## amorphous Si3N4 with surface densities of 4.3 NH2 and 4.3 NH per nm², reaction N-H* + MoOF4 → N-MoOF3* + HF at a full inhibitor layer of acetic acid (bound by AcOH + NH2* → C2H3O2* + NH3; 4.3 per nm²), 1.16 nm² surface unit cell
r²SCAN+rVV10 results
remark: not checked against measurements; a structure isn't fully relaxed; from a constrained structure, not a true saddle; its edge-sharing tetrahedra may be unusually reactive; one patch of a glass that a learned potential made; the slab has a lower form
transition-state energy referenced to the reactants at infinite separation: 0.03 eV
ETS − EIS, with the adsorbed state as initial state (IS): 1.30 eV
ΔE‡ shift of the TS level by the inhibitor (inhibited − uninhibited, best site on each): 0.70 eV

## Ti-substituted ZrO2 (monoclinic, P21/c) with a Ti cation fraction of 6.25%, epitaxial constraint: polar phase (001), biaxial strain +2%, orientation of lowest energy for this phase, 1 SQS, Zr30Ti2O64
r²SCAN+rVV10 results
remark: not checked against measurements
pseudocubic lattice parameter, shortest axis: 5.133 Å
middle pseudocubic lattice parameter: 5.141 Å
longest pseudocubic axis: 5.370 Å

## dissociation of adsorbed N2H4 into adsorbed NH2NH and H on Ru(0001) at an EtCp precoverage of 1.9 nm⁻², 1.59 nm² surface supercell
rev-vdW-DF2 results
d(N–H) at the transition state for the bond being cleaved: 1.50 Å
modulus of the imaginary harmonic frequency of the transition structure on a rigid slab: 1195 cm-1
net Bader charge on the adsorbate in the activated complex: -0.22 e
ΔZPE‡ (forward): -0.26 eV

## 4H-SiC (P6_3mc), pair made of N at an interstitial site and H at an interstitial site, 4H polytype, charge +1, spin 1/2, about Cs symmetry, nucleus: Si with 1 N at 1.77 Å and 3 C at 1.82 to 1.88 Å, 1.77 Å from the atom with the most spin
DD-PBE0 on HSE06 geometries results
remark: the isotropic part lacks core polarization
Fermi-contact hyperfine coupling a for silicon-29: 12.0 MHz
silicon-29 dipolar hyperfine coupling constant (A∥ − A_iso)/2: -0.21 MHz

## (210) slab in vacuum with 26 cation layers cleaved from bulk rock-salt MgO (space group Fm-3m), unpassivated
r²SCAN+rVV10 results
remark: not checked against measurements
effective coordination number in cation layer 13 from the surface, averaged over both faces: 6.0

## reaction Ti(CH3CH(CH3)O)(NH)* → Ti(CH3CH(CH3)O)N* + H* on N/Ti-terminated TiN(100)
rev-vdW-DF2 results
remark: this method missed its lab check; the barrier may be too low, as DFT didn't follow the whole path; the top lies below the separated reactants or products
Ea from the adsorbed reactant: 0.97 eV

## gas-phase dissociation InH2(hmds) → InH2 + hmds, hmds: bis(trimethylsilyl)amido
PBE0-D3(BJ)//ωB97X-D3(BJ) results
remark: not checked against measurements
BDE(0 K): 3.36 eV

## Si(100)-(2×1), with one NH2 and one H on each dimer, and every NH2 on the same side of the row, O atom (in CO; bonded to C; accepting an H bond from N) of reacted CO (turned into CH2NO (with NH2 from the slab, on Si)), coverage 0.85 per nm²
r²SCAN ΔSCF on r²SCAN+rVV10 geometries results
remark: not checked against measurements; other products may be lower
O 1s BE shift, initial-state part (reference: O bonded to C in gas-phase CO): -3.78 eV